Simulation summary

Calculations on a C atom (in C4H12N2Zr; bonded to 3 H and N; one of 4 alike) of the adsorbed product of the step O-H* + O-Zr(NMe2)3* → (O)2Zr(NMe2)2* + HNMe2 (earlier: Zr(NMe2)4 binds at O-H and loses NMe2 as HNMe2) on hydroxylated hexagonal La2O3(0001) with a surface OH concentration of 10.0 × 10¹⁴ cm⁻² (surface concentration Γ = 0.83 nm⁻²) with r2SCAN ΔSCF on r2SCAN+rVV10 geometries (remark: not checked against measurements; one of several forms of this termination; the surface is metastable, as it has a lower form; the product may have lower forms) yield an initial-state part of the C 1s shift (relative to C bonded to 3 H and N in gaseous Zr(NMe2)4, a mean over 8 such atoms) of -0.85 eV.

Calculations on a C atom (bonded to H, 2 C and Ru; one of 5 alike) of intact adsorbed Ru(EtCp)2 on bare Ru(0001) (coverage 0.99 per nm²) with r2SCAN ΔSCF on r2SCAN+rVV10 geometries (remark: not checked against measurements; at best metastable, as a reacted form is lower) yield an initial-state part of the C 1s shift (relative to C bonded to H, 2 C and Ru in gaseous Ru(EtCp)2, a mean over 5 such atoms, after adding the adsorbate-free surface's work function) of 2.10 eV.

Calculations on a C atom (in C3H8N; bonded to 2 H, N and C) of the adsorbed product of the step Zr(NEtMe)4 → Zr(NEtMe)3* + NEtMe* on bare TiN (100) substrate (surface concentration Γ = 0.86 nm⁻²) with r2SCAN ΔSCF on r2SCAN+rVV10 geometries (remark: not checked against measurements; the product may have lower forms) yield an initial-state part of the C 1s shift (relative to C bonded to 2 H, N and C in gaseous Zr(NEtMe)4, after adding the adsorbate-free surface's work function) of 0.26 eV.